DFT results

PBEsol run on ordered ScTe0.25Se0.75 (space group Pm-3m) (remark: doubtful: the cell and its end members may not have kept one structure) finished: energy of mixing from ScSe and ScTe in the Fm-3m structure = 53.18 meV/atom
r2SCAN run on ordered ScTe0.75Se0.25 (space group Pm-3m) (remark: doubtful: the cell and its end members may not have kept one structure) finished: energy of mixing from ScSe and ScTe in the Fm-3m structure = 46.26 meV/atom